{"compound": "BaMn3Co8Ge3As2", "space_group": "P4/nmm", "method": "r²SCAN", "incompressibility [GPa]": 109}
{"compound": "orthorhombic LiBeB5As", "space_group": "Cmce", "method": "r2SCAN+rVV10", "incompressibility [GPa]": 149}